Calculated properties

oxygen vacancy with 2 incorporated hydrogen atoms near the interface of amorphous SiO₂ on amorphous InGaZnO₄, 5.6 Å deep in a-SiO₂, measured from interface 2 by r²SCAN (remark: one site in one model; one charge is only metastable; the passivant doesn't stay bonded at the defect; includes a wider rearrangement of the stack; an unsure charge correction; its depth differs with its charge; the same calculation in HSE06 missed its lab check) => +4/+2 CTL referenced to the VBM of amorphous InGaZnO₄ 2.65 eV, +4/0 CTL referenced to the VBM of amorphous InGaZnO₄ 1.71 eV
an O vacancy with added S near the interface of amorphous Al2O3 on amorphous InGaZnO4, 0.6 Å into the amorphous Al2O3 from interface 1 by TASK (remark: one site in one model; one charge is only metastable; the glass itself may hold the carrier; the passivant doesn't stay bonded at the defect; includes a wider rearrangement of the stack; an unsure charge correction; its depth differs with its charge; the same calculation in HSE06 missed its lab check) => +6/+4 CTL referenced to the VBM of amorphous InGaZnO₄ 0.10 eV